First-principles data

With r2SCAN+rVV10, we obtain for polar orthorhombic (Pca21) ZrO2 with La on 6.25% of the cation sites and compensating vacancies on 1.56% of the O sites (clamped to the polar phase's (001) plane at +3% biaxial strain, in its own lowest orientation, one quasi-random Zr30La2O63 cell) a Bader charge of La (average) of 2.15 e, a Bader charge of Zr (average) of 2.68 e and a Bader charge of O (average) of -1.35 e.
Calculations on antipolar o-HfO2 (Pbca) with 12.5% La cation substitution compensated by 3.12% vacancies on the O sublattice (epitaxially strained to the (001) plane of the polar phase at 0% biaxial strain, in its own lowest-energy orientation, single Hf28La4O62 SQS) with r2SCAN+rVV10 yield a Bader charge of La (average) of 2.15 e, a Bader charge of Hf (average) of 2.72 e and a Bader charge of O (average) of -1.37 e.
Calculations on antipolar orthorhombic (Pbca) HfO2 with La on 6.25% of the cation sites and compensating vacancies on 1.56% of the O sites (clamped to the polar phase's (111) plane at -3% biaxial strain, in its own lowest orientation, one quasi-random Hf30La2O63 cell) with r2SCAN+rVV10 yield a Bader charge of La (average) of 2.11 e, a Bader charge of Hf (average) of 2.71 e and a Bader charge of O (average) of -1.36 e.